First-principles data

[r2SCAN+rVV10] AuCsBrCl2 (I4/mmm, tetragonal): electron DOS effective mass = 1.8 m_0, electron effective density of states (Nc) at 300 K = 6.3e+19 cm^-3, splitting between the lowest and second-lowest conduction bands = 2.78 eV, effective hole mass = 0.26 m_0, mh* (DOS) = 0.94 m_0, effective valence band density of states (300 K) = 2.3e+19 cm^-3
[r2SCAN+U] FeSe4O10 (Pnc2): E_above_hull = 98 meV/atom, ρ = 4.18 g cm⁻³
[DFT (r2SCAN)] Pt2CaB (P6222, hexagonal): worst-axis ρ0λ = 27.2 ×10⁻¹⁶ Ω m²
[DFT (r2SCAN)] Sn2La6Si (Amm2, orthorhombic): ρ = 6.30 g cm⁻³